Computed values

first transition state in the aqueous cleavage of the Sc-N bond of Sc(OH)2(H2O)-NHSc(OH)2(H2O) (a cluster model of ScN) by H2O2 (keeping its O-O bond), 3 further explicit waters, etchant at 1 mol/L, a path on which the metal first binds the new group; at this point: Sc-O forms and H transfer; ωB97M-V/SMD//B3LYP-D4; Wiberg bond order between the central Sc and the leaving N: 0.47; central Sc atomic charge (IAO): 1.40 e; IAO atomic charge on the departing N atom: -1.01 e; WBI of the forming Sc–O bond: 0.13